Calculated properties

Within r2SCAN meta-GGA, CaAgGe (P-62m) (remark: doubtful) is found to have a density of states within about 0.2 eV of the Fermi energy of 0.541 states/eV per atom.

Within DFT (PBE), Pt2Al3 (P-3m1) ((0001)-plane biaxial strain: -1.6%) is found to have a density of states within about 0.2 eV of the Fermi energy of 0.168 states/eV per atom.

Within WC, MnVAsP (P3m1) is found to have a density of states within about 0.2 eV of the Fermi energy of 0.712 states/eV per atom, a ⟨vF⟩ of 2.270 10⁵ m/s, a spin polarization near the Fermi level of -4.03 % and a largest on-site spin moment of 1.824 Bohr magnetons.

Within DFT (PBE), CdRuP2 (R3m) (remark: doubtful: the average over energy may be far from the value at the Fermi level itself, and can even change the other way) is found to have a density of states within about 0.2 eV of the Fermi energy of 0.838 states/eV per atom.

Within DFT (PBEsol), Ru2PtNi (P2/m) is found to have a density of states within about 0.2 eV of the Fermi energy of 1.552 states/eV per atom and a ⟨vF⟩ of 2.992 10⁵ m/s.

SrCeCuO4 (I4mm) was studied in LAK (remark: doubtful), where its density of states within about 0.2 eV of the Fermi energy equals 0.520 states/eV per atom.

Within DFT (PBE), CuAu-I-type PdMn (remark: not the ground state) is found to have a density of states within about 0.2 eV of the Fermi energy of 0.417 states/eV per atom, a ⟨vF⟩ of 5.652 10⁵ m/s, a spin polarization near the Fermi level of -39.80 % and a largest on-site spin moment of 3.952 Bohr magnetons. In experiments on PdMn (CuAuI type, P4/mmm), the ordered moment is 4.4 μB (for Mn, 298 K, neutron diffraction).

A sheet of ZrTaSe4 (+1.6% biaxial strain in its plane) was studied in DFT (PBE), where its density of states within about 0.2 eV of the Fermi energy equals 0.409 states/eV per atom.

La2NiSiS6 (P4/mmm) was studied in DFT (PBEsol), where its density of states within about 0.2 eV of the Fermi energy equals 0.322 states/eV per atom.

Within DFT (PBE), BaSrZrNbO6 (F-43m) is found to have a density of states within about 0.2 eV of the Fermi energy of 0.219 states/eV per atom.

Within r2SCAN meta-GGA, HfTiCN (R3m) (keeping the HfZrCN lattice) is found to have a density of states within about 0.2 eV of the Fermi energy of 0.337 states/eV per atom and a ⟨vF⟩ of 6.004 10⁵ m/s.

Pd2RuNiGe2 (P-6m2) was studied in DFT (PBE), where its density of states within about 0.2 eV of the Fermi energy equals 0.554 states/eV per atom.